DFT results

## Mn in place of Ti paired with a vacancy of O at the head-to-tail 90° domain wall on (101) in tetragonal PbTiO3, charge 0, defect at (0.5, 0.5, 0.5) and (0.5, 0.5, 0) of the non-polar parent's cell, one defect per 89 Å² of wall
r²SCAN+rVV10 results
shortest bond length of Mn at its most favorable position at the domain wall: 1.99 Å
QTAIM (Bader) net charge of Mn at its lowest-energy position at the domain wall: 1.52 e
magnetic moment of Mn (at its best place at the wall): 4.33 μB
shortest bond distance around Mn in the more stable domain: 2.00 Å
Bader charge on Mn in the energetically favored domain: 1.47 e
magnetic moment of Mn (in its preferred domain): 4.35 μB